First-principles data

[HSE06] LaAl3 (Pmmn): density of electronic states g(E) within roughly 0.2 eV on either side of the Fermi level = 0.308 states/eV per atom
[SCAN+rVV10] TiCoAg (I4mm): density of electronic states g(E) within roughly 0.2 eV on either side of the Fermi level = 0.516 states/eV per atom, mean magnitude of the group velocity on the Fermi surface = 2.533 10⁵ m/s
[GGA-PBEsol] Sr-Mg-Al compound SrMg2Al2 (I4/mmm): density of electronic states g(E) within roughly 0.2 eV on either side of the Fermi level = 0.484 states/eV per atom
[r²SCAN] tetragonal yttrium dicarbide, +1% uniaxial strain along [110]: density of electronic states g(E) within roughly 0.2 eV on either side of the Fermi level = 0.247 states/eV per atom, mean magnitude of the group velocity on the Fermi surface = 9.503 10⁵ m/s, strain energy = 0.886 meV per atom, uniaxial stress (+ tensile, − compressive) = 1.991 GPa
[r²SCAN] titanium niobium silicide (Ti2NbSi3) (P-6m2), on the lattice of Ti2NbAl3: density of electronic states g(E) within roughly 0.2 eV on either side of the Fermi level = 0.464 states/eV per atom, Drude ħω_p (rms average over x, y and z) = 5.476 eV, Drude ħω_p (ab-plane component) = 6.345 eV, ωp ∥ c = 3.073 eV, orientationally averaged ρλ figure of merit = 11.84 10⁻¹⁶ Ω m², ab-plane ρ × λ = 8.943 10⁻¹⁶ Ω m²
[SCAN] ZnSiAs2 (zinc silicon arsenide) (R3m), +2% biaxial strain in the (11-20) plane, other dimensions held: density of electronic states g(E) within roughly 0.2 eV on either side of the Fermi level = 0.115 states/eV per atom
[GGA-PBEsol] Co-Cu-Ga compound CoCuGa2 (I-4m2): density of electronic states g(E) within roughly 0.2 eV on either side of the Fermi level = 0.369 states/eV per atom, mean magnitude of the group velocity on the Fermi surface = 4.953 10⁵ m/s
[r²SCAN] Ag-Rh-Zn compound Ag2Rh3Zn (P4/mmm): density of electronic states g(E) within roughly 0.2 eV on either side of the Fermi level = 1.106 states/eV per atom, spin polarization ratio near the Fermi energy = -51.07 %, maximum local spin moment = 0.983 μB
[SCAN+rVV10] β′-Ni2TiAl: density of electronic states g(E) within roughly 0.2 eV on either side of the Fermi level = 0.788 states/eV per atom, mean magnitude of the group velocity on the Fermi surface = 3.399 10⁵ m/s
[v2-sregTM] ordered Sc3Si0.5Ge0.5C (Fm-3m), +1.6% biaxial strain in the (001) plane, other dimensions held: density of electronic states g(E) within roughly 0.2 eV on either side of the Fermi level = 0.490 states/eV per atom
[r²SCAN] Ti3CN2 (I4/mmm): density of electronic states g(E) within roughly 0.2 eV on either side of the Fermi level = 0.345 states/eV per atom, Hill shear modulus = 206.0 GPa, Hill Young's modulus EH = 497.6 GPa, C11 = 557.0 GPa, C12 = 171.4 GPa, C13 = 136.7 GPa
[HSE06] Mo-Ru compound Mo5Ru (P4/mmm): density of electronic states g(E) within roughly 0.2 eV on either side of the Fermi level = 0.753 states/eV per atom